Calculated properties

formula  symmetry  system  theory  mean outward relaxation of the nearest neighbours around the defect [Å]  max. displacement of host atoms [Å]
hexagonal ZrZn3 intermetallic  P6_3/mmc  neutral V(Zr), 24-atom supercell  r²SCAN  -0.151  0.392
rhombohedral Sn2GeSi3N8  R3m  neutral V(Sn) (4-fold site), 28-atom supercell  r²SCAN  0.088  0.136
Sr2Ir4InGe3  P-4m2  neutral Ge-on-Ir antisite (site 1 of 3), 30-atom cell  r²SCAN  0.073  0.075
tetragonal Ti2MnPt2PdAl2  P-4m2  neutral Al(Ti), 32-atom supercell  GGA-PBEsol  -0.010  0.056
triclinic Ca2Zn2Bi3 intermetallic  P-1  neutral Ca(Zn) (site 2 of 2), 28-atom supercell  r²SCAN  0.209  0.404
monoclinic niobium platinum germanide Nb4Pt5Ge5  C2  neutral V(Pt) (8-fold site), 28-atom supercell  HSE06  -0.169  0.286
rhombohedral indium gallium phosphide InGa6P7  R3m  neutral V(Ga) (site 6 of 6), 42-atom supercell  r²SCAN  -0.069  0.097
triclinic hafnium tantalum carbide Hf5Ta2C7  P-1  neutral V(C) (next to 5 Hf and 1 Ta), 28-atom supercell  r²SCAN  0.087  0.160
orthorhombic In6P2As3Sb  Pmm2  neutral V(In) (site 2 of 4), 24-atom supercell  r²SCAN  -0.170  0.200
V13Cr3  Amm2  neutral V vacancy (site 5 of 7), 32-atom cell  r²SCAN  -0.032  0.181
cubic francium chromium nitride FrCrN2  Fd-3m  neutral V(Cr), 32-atom supercell  r²SCAN  0.281  0.281
monoclinic scandium silver tin sulfide Sc2Ag2SnS6  C2/m  neutral S(Ag), 33-atom supercell  r²SCAN  0.065  0.530
tetragonal calcium rhodium nickel antimonide Ca2RhNi3Sb4  P-4m2  neutral V(Sb) (site 3 of 3), 30-atom supercell  r²SCAN  -0.345  0.929
YbCdGe  P31m  neutral Yb-on-Cd antisite, 27-atom cell  GGA-PBEsol  0.035  0.067
orthorhombic magnesium rhodium silicide MgRh2Si  Cmcm  neutral V(Si), 24-atom supercell  r²SCAN  -0.018  0.123
cubic ordered Hf0.5Ti0.5Ni2  F-43m  neutral Ti(Ni), 24-atom supercell  r²SCAN  -0.015  0.149